Calculated properties

the gas-phase reaction InH2(iBu) → InH3 + Me2C=CH2 was studied in transition-state theory on CCSD(T)//PBE0-D3(BJ) (remark: not checked against measurements), where its log10 of the high-pressure-limit rate constant in s⁻¹ at 200 °C equals -1.7, its log10 of the high-pressure-limit rate constant in s⁻¹ at 300 °C equals 0.9 and its log10 of the high-pressure-limit rate constant in s⁻¹ at 400 °C equals 2.7.

the gas-phase reaction B(tBu)Cl2 → BHCl2 + Me2C=CH2 was studied in transition-state theory on r2SCAN-D4//PBE0-D3(BJ) (remark: not checked against measurements), where its log10 of the high-pressure-limit rate constant in s⁻¹ at 200 °C equals -5.6, its log10 of the high-pressure-limit rate constant in s⁻¹ at 300 °C equals -2.4 and its log10 of the high-pressure-limit rate constant in s⁻¹ at 400 °C equals -0.2.

Within transition-state theory on r2SCAN-D4//ωB97M-V, the gas-phase reaction Ti(NMe2)3(OtBu) → Ti(NMe2)3(OH) + Me2C=CH2 (remark: not checked against measurements) is found to have a log10 of the high-pressure-limit rate constant in s⁻¹ at 200 °C of -11.6, a log10 of the high-pressure-limit rate constant in s⁻¹ at 300 °C of -7.2 and a log10 of the high-pressure-limit rate constant in s⁻¹ at 400 °C of -4.1.

the gas-phase reaction SeH(NEtMe) → Se + HNEtMe was studied in transition-state theory on r2SCAN-D4//PBE0-D3(BJ) (remark: not checked against measurements; the saddle lies below the separated products; the products need a change of spin), where its log10 of the high-pressure-limit rate constant in s⁻¹ at 200 °C equals -1.2, its log10 of the high-pressure-limit rate constant in s⁻¹ at 300 °C equals 1.3 and its log10 of the high-pressure-limit rate constant in s⁻¹ at 400 °C equals 3.1.

the gas-phase reaction GaH2(NEtMe) → GaH3 + MeN=CHMe was studied in transition-state theory on r2SCAN-D4//PBE0-D3(BJ) (remark: not checked against measurements; the saddle lies below the separated products), where its log10 of the high-pressure-limit rate constant in s⁻¹ at 200 °C equals -1.6, its log10 of the high-pressure-limit rate constant in s⁻¹ at 300 °C equals 1.0 and its log10 of the high-pressure-limit rate constant in s⁻¹ at 400 °C equals 2.8.

Within transition-state theory on ωB97M-V//PBE0-D3(BJ), the gas-phase reaction Mo(OMe)6 → MoH(OMe)5 + HCHO (remark: not checked against measurements) is found to have a log10 of the high-pressure-limit rate constant in s⁻¹ at 200 °C of -9.8, a log10 of the high-pressure-limit rate constant in s⁻¹ at 300 °C of -5.8 and a log10 of the high-pressure-limit rate constant in s⁻¹ at 400 °C of -2.9.

Within transition-state theory on PBE0-D3(BJ), the gas-phase reaction SnCl3(NiPr2) → SnHCl3 + iPrN=CMe2 (remark: not checked against measurements) is found to have a log10 of the high-pressure-limit rate constant in s⁻¹ at 200 °C of -9.4, a log10 of the high-pressure-limit rate constant in s⁻¹ at 300 °C of -5.4 and a log10 of the high-pressure-limit rate constant in s⁻¹ at 400 °C of -2.6.

the gas-phase reaction SbH2(vinyl) → SbH3 + C2H2 was studied in transition-state theory on CCSD(T)//PBE0-D3(BJ) (remark: not checked against measurements), where its log10 of the high-pressure-limit rate constant in s⁻¹ at 200 °C equals -19.2, its log10 of the high-pressure-limit rate constant in s⁻¹ at 300 °C equals -13.4 and its log10 of the high-pressure-limit rate constant in s⁻¹ at 400 °C equals -9.2.